Simulation summary

According to DD-r2SCAN, a Vac_La-Vac_O pair in rhombohedral AlLaO3 (in its lowest form at each charge) (remark: not checked against measurements) has a transition level ε(0/1+) measured from the VBM of 0.79 eV.
According to r2SCAN, B on Si's site next to interstitial F in alpha-quartz SiO2 in P3221 (charge -1, C1 symmetry, local vibrational mode: the 3rd highest of 4, in a phonon gap) (remark: its lab check passed, but had no case like this) has a mode frequency (harmonic) of 945 cm^-1 and a harmonic LVM frequency for ¹⁰B instead of ¹¹B at the defect B site of 953 cm^-1.
According to scalar-relativistic r2SCAN, a single gas-phase pair of neutral Mn and Pt atoms (lowest electronic state found, classical scattering by the repulsive part of the potential, Pt striking Mn at rest, by laboratory energy) (remark: not checked against measurements) has a S_n(E = 455 eV) of 648 eV Å², a S_n(E = 1365 eV) of 1270 eV Å², a S_n(E = 4551 eV) of 2460 eV Å² and a S_n(E = 13653 eV) of 4090 eV Å².
According to PBE0-D3(BJ)//ωB97X-D3(BJ), the gas-phase dissociation GaMe(hfac) → Ga(hfac) + CH3 (hfac: hexafluoroacetylacetonato) (remark: not checked against measurements) has a bond dissociation energy (BDE) at 0 K of 1.45 eV.